{"compound": "In₂Sb₂SeSTe₄", "space_group": "Cm", "method": "optB88-vdW", "remark": "doubtful: it includes the strain energy of another functional's geometry", "formation energy referenced to the C2/m phases of InSbSeTe₂ and InSbSTe₂ [meV atom⁻¹]": 3.413}